DFT results

With LAK on r²SCAN geometries, we obtain for an O atom (bonded to 3 Ga and 1 Zn; to 2 Ga and 1 Zn without the defect; 3.07 Å from the defect) at an O vacancy holding one H (charge +1; as H on metal; the missing O was bonded to 2 Ga and 1 Zn; nearest metals Ga at 1.7 Å, Zn at 1.8 Å, Ga at 3.0 Å, Zn at 3.3 Å and Ga at 3.5 Å) in amorphous Ga-Zn-O with Ga:Zn = 2:1 (remark: such values missed their lab check; a learned potential made the glass) a ¹⁷O quadrupole coupling constant (C_Q) of 2.12 MHz. With DFT (r2SCAN), we obtain for an O atom (bonded to 2 In, 1 Ga and 1 Zn; 2.54 Å from the defect) at interstitial H (charge +1; as a hydroxyl; nearest metals Zn at 2.4 Å, Ga at 2.5 Å, In at 2.7 Å, Zn at 2.8 Å and Zn at 2.9 Å) in amorphous oxide with a metal composition of In:Ga:Zn = 1:2:1 (remark: such values missed their lab check; a learned potential made the glass) a ¹⁷O quadrupole coupling constant (C_Q) of 4.13 MHz and a ηQ of 0.48. With LAK on r²SCAN geometries, we obtain for an O atom (bonded to 4 In; 3.80 Å from the defect) at an O vacancy with one H 3.5 Å away (charge -1; as H on metal; the missing O was bonded to 3 In and 1 Zn; the metals nearest to the vacant site are In at 1.9 Å, In at 2.2 Å, In at 2.2 Å, In at 2.4 Å and Zn at 2.9 Å) in amorphous oxide with a metal composition of In:Ga:Zn = 4:2:3 (remark: such values missed their lab check; a learned potential made the glass; it may ionize in a larger cell; metals trap two of the electrons, and in HSE06 such forms are almost never as stable as charge +1) a ¹⁷O quadrupole coupling constant (C_Q) of 1.63 MHz. Calculations on an O atom (neighbours Zn at 1.94 Å (which has 4 O), Zn at 1.97 Å (4 O), In at 2.08 Å (5 O), Zn at 2.47 Å (5 O); 3.86 Å from the defect) at an O vacancy (charge +2; the missing O was bonded to 1 In and 3 Zn; nearest metals Zn at 1.9 Å, Zn at 2.1 Å, In at 2.5 Å, Zn at 2.6 Å and Zn at 3.1 Å) in amorphous oxide with a metal composition of In:Ga:Zn = 2:1:3 with LAK on r²SCAN geometries (remark: such values missed their lab check; a learned potential made the glass) yield a ¹⁷O quadrupole coupling constant (C_Q) of 4.14 MHz and a ηQ of 0.70. Calculations on an O atom (bonded to 1 In and 2 Ga at 1.81 to 2.08 Å) in amorphous In-Ga-O with In:Ga = 1:5 (no defects, quench #7) with HSE06 on r²SCAN geometries (remark: such values missed their lab check; a learned potential made the glass) yield a ¹⁷O quadrupole coupling constant (C_Q) of 5.90 MHz. Calculations on an O atom (bonded to 3 Ga; 3.57 Å from the defect) at an O vacancy (charge +2; the missing O was bonded to 3 Ga; nearest metals Ga at 1.6 Å, Ga at 2.5 Å, Ga at 2.7 Å, Ga at 3.2 Å and Ga at 3.3 Å) in a-Ga2O3 with HSE06 on r²SCAN geometries (remark: such values missed their lab check; a learned potential made the glass) yield a ¹⁷O quadrupole coupling constant (C_Q) of 6.74 MHz. Calculations on an O atom (bonded to 4 Zn; 3.66 Å from the defect) at an O vacancy (charge +2; the missing O was bonded to 1 Ga and 2 Zn; nearest metals Zn at 2.0 Å, Zn at 2.7 Å, Ga at 2.7 Å, Zn at 2.8 Å and Zn at 3.0 Å) in amorphous Ga-Zn oxide (Ga:Zn = 1:5) with LAK on r²SCAN geometries (remark: such values missed their lab check; a learned potential made the glass; includes a lasting rearrangement of the glass) yield a ¹⁷O quadrupole coupling constant (C_Q) of -1.33 MHz. Calculations on an O atom (bonded to 3 In and 1 Ga; 3.62 Å from the defect) at interstitial H (charge -1; as a hydroxyl; nearest metals In at 2.5 Å, In at 2.5 Å, In at 2.6 Å, In at 2.8 Å and In at 3.2 Å) in amorphous In-Ga-O with In:Ga = 3:1 with HSE06 on r²SCAN geometries (remark: such values missed their lab check; a learned potential made the glass; metals trap two of the electrons, and in HSE06 such forms are almost never as stable as charge +1; includes a lasting rearrangement of the glass; the sign means little, as η is near 1) yield a ¹⁷O quadrupole coupling constant (C_Q) of 2.39 MHz. Calculations on an O atom (bonded to 1 In, 1 Ga and 2 Zn; 3.93 Å from the defect) at interstitial H (charge -1; as a hydroxyl; nearest metals Zn at 2.5 Å, Zn at 2.6 Å, In at 2.7 Å, In at 2.8 Å and In at 3.1 Å) in amorphous oxide with a metal composition of In:Ga:Zn = 1:3:6 with HSE06 on r²SCAN geometries (remark: such values missed their lab check; a learned potential made the glass; metals trap two of the electrons, and in HSE06 such forms are almost never as stable as charge +1) yield a ¹⁷O quadrupole coupling constant (C_Q) of 2.60 MHz. Calculations on an O atom (bonded to 1 In, 1 Ga and 1 Zn at 1.86 to 2.17 Å) in amorphous oxide with a metal composition of In:Ga:Zn = 2:1:2 (no defects, quench #5) with HSE06 on r²SCAN geometries (remark: such values missed their lab check; a learned potential made the glass) yield a ¹⁷O quadrupole coupling constant (C_Q) of 4.66 MHz. With HSE06 on r²SCAN geometries, we obtain for an O atom (bonded to 1 Ga and 2 Zn; 2.83 Å from the defect) at an O vacancy holding one H (charge +1; as H on metal; the missing O was bonded to 2 Ga and 1 Zn; nearest metals Ga at 1.8 Å, Ga at 1.9 Å, Zn at 2.6 Å, Zn at 2.9 Å and Ga at 3.3 Å) in amorphous Ga-Zn-O with Ga:Zn = 1:1 (remark: such values missed their lab check; a learned potential made the glass; the sign means little, as η is near 1) a ¹⁷O quadrupole coupling constant (C_Q) of 4.17 MHz. With DFT (r2SCAN), we obtain for an O atom (bonded to 1 In, 1 Ga and 2 Zn; 3.65 Å from the defect) at an O vacancy holding two H (charge +2; as one H on metal and a hydroxyl; the missing O was bonded to 2 In and 2 Zn; nearest metals In at 1.9 Å, Zn at 2.1 Å, Zn at 2.2 Å, Ga at 3.1 Å and In at 3.2 Å) in amorphous oxide with a metal composition of In:Ga:Zn = 1:1:4 (remark: such values missed their lab check; a learned potential made the glass) a ¹⁷O quadrupole coupling constant (C_Q) of 2.08 MHz and a ηQ of 0.75. Calculations on an O atom (bonded to 3 Ga; 2.81 Å from the defect) at an O vacancy holding two H (charge +2; as one H on metal and a hydroxyl; the missing O was bonded to 1 In and 2 Ga; nearest metals Ga at 1.9 Å, In at 1.9 Å, Ga at 3.1 Å, Ga at 3.2 Å and Ga at 3.6 Å) in amorphous oxide with a metal composition of In:Ga:Zn = 2:3:1 with HSE06 on r²SCAN geometries (remark: such values missed their lab check; a learned potential made the glass; includes a lasting rearrangement of the glass) yield a ¹⁷O quadrupole coupling constant (C_Q) of -2.16 MHz. With LAK on r²SCAN geometries, we obtain for an O atom (bonded to 3 In and 1 Ga; 2.62 Å from the defect) at an O vacancy (charge +2; the missing O was bonded to 2 In and 1 Ga; nearest metals In at 2.2 Å, In at 2.2 Å, Ga at 2.9 Å, In at 3.1 Å and Ga at 3.2 Å) in amorphous In-Ga-O with In:Ga = 2:1 (remark: such values missed their lab check; a learned potential made the glass) a ¹⁷O quadrupole coupling constant (C_Q) of -2.64 MHz. With DFT (r2SCAN), we obtain for an O atom (bonded to 4 In at 2.10 to 2.22 Å) in amorphous In-Zn oxide (In:Zn = 5:1) (defect-free, quenched sample 4) (remark: such values missed their lab check; a learned potential made the glass; the sign means little, as η is near 1) a ¹⁷O quadrupole coupling constant (C_Q) of 1.69 MHz and a ηQ of 0.96. Calculations on an O atom (bonded to 2 In and 1 Ga at 1.83 to 2.16 Å) in amorphous In-Ga-O with In:Ga = 1:2 (no defects, quench #6) with DFT (r2SCAN) (remark: such values missed their lab check; a learned potential made the glass) yield a ¹⁷O quadrupole coupling constant (C_Q) of 4.08 MHz and a ηQ of 0.37. With LAK on r²SCAN geometries, we obtain for an O atom (bonded to 1 In and 2 Ga; to 1 In, 2 Ga and 1 Zn without the defect; 2.48 Å from the defect) at an O vacancy holding one H (charge -1; as H on metal; the missing O was bonded to 2 Ga and 2 Zn; nearest metals Ga at 1.8 Å, Zn at 2.2 Å, Ga at 2.4 Å, Zn at 3.3 Å and Ga at 3.6 Å) in amorphous oxide with a metal composition of In:Ga:Zn = 1:3:2 (remark: such values missed their lab check; a learned potential made the glass; metals trap two of the electrons, and in HSE06 such forms are almost never as stable as charge +1) a ¹⁷O quadrupole coupling constant (C_Q) of 4.64 MHz. Calculations on an O atom (bonded to 4 Zn at 1.96 to 2.06 Å) in amorphous Ga-Zn-O with Ga:Zn = 1:2 (no defects, quench #3) with HSE06 on r²SCAN geometries (remark: such values missed their lab check; a learned potential made the glass) yield a ¹⁷O quadrupole coupling constant (C_Q) of 3.01 MHz. With DFT (r2SCAN), we obtain for an O atom (bonded to 2 In and 1 Zn; 3.59 Å from the defect) at an O vacancy with one H 2.2 Å away (charge -1; as H on metal; the missing O was bonded to 1 In, 1 Ga and 2 Zn; the metals nearest to the vacant site are Ga at 1.7 Å, Zn at 1.8 Å, Zn at 2.3 Å, In at 2.4 Å and Zn at 2.9 Å) in amorphous phase of InGaZnO4 (3 K/ps quench) (remark: such values missed their lab check; a learned potential made the glass; metals trap two of the electrons, and in HSE06 such forms are almost never as stable as charge +1) a ¹⁷O quadrupole coupling constant (C_Q) of 3.96 MHz and a ηQ of 0.83. With HSE06 on r²SCAN geometries, we obtain for an O atom (neighbours In at 2.15 Å (which has 5 O), In at 2.16 Å (6 O), In at 2.18 Å (6 O), In at 2.42 Å (5 O); 2.75 Å from the defect) at an O vacancy (charge 0; the missing O was bonded to 4 In; nearest metals In at 1.8 Å, In at 1.9 Å, In at 2.2 Å, In at 2.9 Å and In at 3.5 Å) in a-In2O3 (remark: such values missed their lab check; a learned potential made the glass; it may ionize in a larger cell) a ¹⁷O quadrupole coupling constant (C_Q) of -2.63 MHz and a ηQ of 0.56. With HSE06 on r²SCAN geometries, we obtain for an O atom (bonded to 3 Ga; 3.48 Å from the defect) at an O vacancy holding two H (charge +2; as one H on metal and a hydroxyl; the missing O was bonded to 2 Ga and 1 Zn; nearest metals Ga at 1.9 Å, Ga at 2.2 Å, Zn at 2.6 Å, Ga at 3.0 Å and Ga at 3.6 Å) in amorphous oxide with a metal composition of In:Ga:Zn = 1:4:1 (remark: such values missed their lab check; a learned potential made the glass) a ¹⁷O quadrupole coupling constant (C_Q) of 5.56 MHz. With DFT (r2SCAN), we obtain for an O atom (bonded to 2 In and 2 Zn; 3.01 Å from the defect) at interstitial H (charge -1; as a hydroxyl; nearest metals Zn at 2.2 Å, Zn at 2.4 Å, In at 2.5 Å, Zn at 2.7 Å and In at 2.7 Å) in amorphous oxide with a metal composition of In:Ga:Zn = 5:1:6 (remark: such values missed their lab check; a learned potential made the glass; it may ionize in a larger cell; metals trap two of the electrons, and in HSE06 such forms are almost never as stable as charge +1; the sign means little, as η is near 1) a ¹⁷O quadrupole coupling constant (C_Q) of -1.41 MHz and a ηQ of 0.93. Calculations on an O atom (bonded to 4 In; to 3 In and 1 Zn without the defect; 3.45 Å from the defect) at an O vacancy holding one H (charge -1; as H on metal; the missing O was bonded to 2 In and 1 Zn; nearest metals In at 1.4 Å, In at 2.0 Å, Zn at 3.1 Å, Zn at 3.2 Å and In at 3.7 Å) in amorphous In-Zn-O with In:Zn = 2:1 with HSE06 on r²SCAN geometries (remark: such values missed their lab check; a learned potential made the glass; metals trap two of the electrons, and in HSE06 such forms are almost never as stable as charge +1; includes a lasting rearrangement of the glass; the sign means little, as η is near 1) yield a ¹⁷O quadrupole coupling constant (C_Q) of -2.39 MHz. Calculations on an O atom (bonded to 3 In and 1 Zn; 2.89 Å from the defect) at interstitial H (charge -1; as H on metal; nearest metals In at 1.8 Å, In at 2.8 Å, Zn at 2.9 Å, Ga at 3.2 Å and In at 3.2 Å) in amorphous In-Ga-Zn oxide (In:Ga:Zn = 10:1:1) with LAK on r²SCAN geometries (remark: such values missed their lab check; a learned potential made the glass; usually not the lowest form at this charge; includes a lasting rearrangement of the glass) yield a ¹⁷O quadrupole coupling constant (C_Q) of 1.21 MHz. Calculations on an O atom (bonded to 2 In, 1 Ga and 1 Zn at 1.90 to 2.28 Å) (the higher in coupling of 2 such) in amorphous oxide with a metal composition of In:Ga:Zn = 3:2:1 (no defects, quench #5) with DFT (r2SCAN) (remark: such values missed their lab check; a learned potential made the glass) yield a ¹⁷O quadrupole coupling constant (C_Q) of -2.74 MHz and a ηQ of 0.35. Calculations on an O atom (bonded to 2 In and 2 Zn at 1.98 to 2.18 Å) in amorphous oxide with a metal composition of In:Ga:Zn = 1:1:2 (no defects, quench #8) with HSE06 on r²SCAN geometries (remark: such values missed their lab check; a learned potential made the glass) yield a ¹⁷O quadrupole coupling constant (C_Q) of -2.52 MHz. With DFT (r2SCAN), we obtain for an O atom (bonded to 2 In and 1 Zn at 1.95 to 2.13 Å) in amorphous In-Zn-O with In:Zn = 1:3 (no defects, quench #6) (remark: such values missed their lab check; a learned potential made the glass) a ¹⁷O quadrupole coupling constant (C_Q) of 3.91 MHz and a ηQ of 0.82. Calculations on an O atom (bonded to 3 In and 1 Ga; 2.57 Å from the defect) at interstitial H (charge -1; as H on metal; nearest metals Ga at 1.6 Å, In at 2.8 Å, In at 3.1 Å, In at 3.3 Å and Ga at 3.3 Å) in amorphous oxide with a metal composition of In:Ga:Zn = 4:1:1 with LAK on r²SCAN geometries (remark: such values missed their lab check; a learned potential made the glass; usually not the lowest form at this charge) yield a ¹⁷O quadrupole coupling constant (C_Q) of -2.22 MHz. With HSE06 on r²SCAN geometries, we obtain for an O atom (bonded to 2 In and 2 Zn; 2.46 Å from the defect) at an O vacancy holding two H (charge 0; as two H on metals; the missing O was bonded to 2 In and 2 Zn; nearest metals In at 2.1 Å, Zn at 2.2 Å, Zn at 2.4 Å, In at 2.8 Å and Zn at 3.0 Å) in amorphous In-Zn-O with In:Zn = 1:2 (remark: such values missed their lab check; a learned potential made the glass; includes a lasting rearrangement of the glass; the sign means little, as η is near 1) a ¹⁷O quadrupole coupling constant (C_Q) of 1.33 MHz. With LAK on r²SCAN geometries, we obtain for an O atom (bonded to 3 In and 1 Ga; 2.25 Å from the defect) at an O vacancy (charge +2; the missing O was bonded to 1 In and 2 Ga; nearest metals Ga at 1.7 Å, Ga at 2.2 Å, In at 2.3 Å, Zn at 3.1 Å and In at 3.3 Å) in amorphous oxide with a metal composition of In:Ga:Zn = 2:1:1 (remark: such values missed their lab check; a learned potential made the glass; includes a lasting rearrangement of the glass; the sign means little, as η is near 1) a ¹⁷O quadrupole coupling constant (C_Q) of -2.84 MHz. With HSE06 on r²SCAN geometries, we obtain for an O atom (bonded to 2 In and 1 Ga; 3.92 Å from the defect) at an O vacancy (charge +2; the missing O was bonded to 1 In and 2 Ga; nearest metals Ga at 1.9 Å, Ga at 2.1 Å, In at 2.4 Å, In at 3.4 Å and In at 3.6 Å) in amorphous In-Ga-O with In:Ga = 1:1 (remark: such values missed their lab check; a learned potential made the glass) a ¹⁷O quadrupole coupling constant (C_Q) of 6.01 MHz. Calculations on an O atom (bonded to 1 In and 3 Zn; 2.70 Å from the defect) at an O vacancy (charge 0; the missing O was bonded to 1 In and 3 Zn; nearest metals In at 2.1 Å, Zn at 2.2 Å, Zn at 2.5 Å, Zn at 2.7 Å and Zn at 3.1 Å) in amorphous In-Zn oxide (In:Zn = 1:5) with LAK on r²SCAN geometries (remark: such values missed their lab check; a learned potential made the glass; it may ionize in a larger cell) yield a ¹⁷O quadrupole coupling constant (C_Q) of -1.77 MHz.